| crystal | case | method | remark | energy (enthalpy) relative to Ab Bc stacking [meV per unit cell] | interlayer distance between facing atomic planes [Å] | ΔV (top vacuum − bottom vacuum) [mV] |
|---|---|---|---|---|---|---|
| parallel bilayer of BN with its upper layer shifted 5/12 of the cell's long diagonal from Ab Ab stacking | under a vertical pressure of 4 GPa, sites lettered from the bottom, anions in capitals, Ab Bc is at 1/3 | r2SCAN+rVV10 | not checked against measurements | 5.08 | 3.067 | 146.6 |